Simulation summary

We ran Tersoff (force field) on the (110) surface of zinc-blende GaN [F-43m] (11.3 Å film) and found that its surface energy γ is 2.04 J/m².